Simulation summary

* MgF2(101) on TiO2(101) (P42/mnm), fit 3: r2SCAN+rVV10 with HSE06 band edges VBO (film relative to the substrate) -2.98 eV, CBO (film relative to the substrate) 3.27 eV
* hexagonal MoS2(0001) on BaI2(100): r2SCAN+rVV10 with HSE06 band edges VBO (film relative to the substrate) 1.25 eV, CBO (film relative to the substrate) -1.20 eV
* P21/c Ca3WO6(001) on Fd-3m Si(110): r2SCAN+rVV10 with HSE06 band edges VBO (film relative to the substrate) -3.47 eV, CBO (film relative to the substrate) 0.0362 eV
* P41212 SiO2(100) on R-3m KNdTe2(10-14): r2SCAN+rVV10 with HSE06 band edges (remark: 4f levels left out) VBO (film relative to the substrate) -3.43 eV, CBO (film relative to the substrate) 2.54 eV
* K2PtCl6(100) on Tl2PtCl6(100), fit 3: r2SCAN+rVV10 with HSE06 band edges VBO (film relative to the substrate) -0.335 eV, CBO (film relative to the substrate) 0.0291 eV
* P42/mnm GeO2(100) on Pna21 CdP2(100): r2SCAN+rVV10 with HSE06 band edges VBO (film relative to the substrate) -4.22 eV, CBO (film relative to the substrate) -2.59 eV
* HfS2(0001) on TaBO4(100): r2SCAN+rVV10 with HSE06 band edges VBO (film relative to the substrate) 2.17 eV, CBO (film relative to the substrate) -1.27 eV
* KF(100) on LiCoO2(10-14): r2SCAN+rVV10 with HSE06 band edges VBO (film relative to the substrate) -2.86 eV, CBO (film relative to the substrate) 1.29 eV